Calculated properties

formula; symmetry; case; theory; result
AlAs (thickness 1.1 µm, doping 5e16 cm⁻³); -; -; VASP (mBJ); "breakdown voltage 34.5 V; electron drift velocity under breakdown conditions 0.700 10⁷ cm/s; field giving 10⁴ impact ionizations per hole per centimeter 0.589 MV/cm"
Li2Pd; P6/mmm, No. 191; (11-20)-oriented surface; DFT (r2SCAN); γ_surf 0.8 J m-2